Calculated properties

Task: estimate the r²SCAN result for Ti2Pd9Sn (P4/mmm, No. 123).
Answer: resistivity–mean free path product along the worst axis 92.7 ×10⁻¹⁶ Ω m²

Q: What does r²SCAN give for Na4Tl3CoO8 (R-3m, No. 166)?
A: The electron band mass is 0.40 m_0.

Q: What does r2SCAN+rVV10 give for Tl3PaI2Cl6 (C2/m, No. 12)?
A: The energy above the hull (EAH) is 57 meV atom⁻¹, the cohesive energy per atom is 3.55 eV per atom, the ρ_calc is 5.07 g/cc and the formation energy with SOC is -1.453 eV per atom.

Q: What does r²SCAN give for Ca3Ni6PdPt2 (R-3m, No. 166)?
A: The minimum Ni–Pt interatomic distance is 2.52 Å, the minimum Ni–Pd interatomic distance is 2.61 Å, the minimum Ca–Ni interatomic distance is 2.92 Å and the minimum Ca–Pt interatomic distance is 2.92 Å.

Q: What does r²SCAN give for Th3Pt4Al4 (Immm, No. 71)?
A: The resistivity–mean free path product along the worst axis is 21.9 ×10⁻¹⁶ Ω m².

Q: What does r2SCAN+rVV10 shifted to the HSE06 gap give for CsLiYCl5 (C2/c, No. 15)?
A: The direct absorption edge (α = 1 μm⁻¹) is 6.39 eV, the calculated onset energy in excess of the band gap E_g is 0.19 eV, the direct absorption edge (α = 10 μm⁻¹) is 6.61 eV, the direct-transition absorption coefficient α(589 nm) is 0.00 per μm and the theoretical maximum power conversion efficiency of a 0.5 μm thick solar cell from direct absorption is 0.0 %.

Task: estimate the r²SCAN result for Cs2Al2Sb2O7 (P-3m1, No. 164).
Answer: electron band mass 0.77 m_0

Task: estimate the HSE result for K2SnAsH (P21/m, No. 11).
Answer: calculated band-gap energy 1.17 eV

Q: What does r²SCAN give for Ca3TaAs3O (Pnma, No. 62)?
A: The minimum Ta–O interatomic distance is 1.88 Å, the minimum Ca–O interatomic distance is 2.38 Å and the minimum Ta–As interatomic distance is 2.42 Å.

Q: What does r²SCAN give for CaB2C (P42/mbc)?
A: The mean interband ε″ (800–2500 nm) is 18.

Task: estimate the r²SCAN result for perovskite LaPdO3.
Answer: elastic modulus c44 42.1 GPa, elastic modulus c55 17.5 GPa and elastic modulus c66 58.3 GPa

Task: estimate the r²SCAN result for MgTiZn3 (P-1, No. 2).
Answer: smallest zinc–zinc separation d_min 2.58 Å, minimum Mg–Zn interatomic distance 2.66 Å and minimum Ti–Zn interatomic distance 2.73 Å

Task: estimate the r²SCAN result for SrCa4P8 (C2/m, No. 12).
Answer: electron band mass 0.62 m_0

Task: estimate the r²SCAN result for HfZr3As4 (P3m1, No. 156).
Answer: Hf 5d electron count per atom (filled states) 3.1, Zr 4d electron count per atom (filled states) 3.1, DOS-weighted average of E − E_F over occupied Zr 4d states -3.08 eV, As 4s electron count per atom (filled states) 1.5, DOS-weighted average of E − E_F over occupied As 4s states -11.84 eV and As 4p electron count per atom (filled states) 3.8

Q: What does r²SCAN give for Y2Pt3AuGa4 (P-4m2, No. 115)?
A: The perceptual lightness L* is 79, the redness (a*) is 2, the color parameter b* is 10 and the chroma C* is 10.

Task: estimate the r²SCAN result for ScHf4Ti (C2, No. 5).
Answer: mean Bader charge on scandium atoms 1.23 e, mean Bader charge on hafnium atoms -0.42 e and mean Bader charge on titanium atoms 0.44 e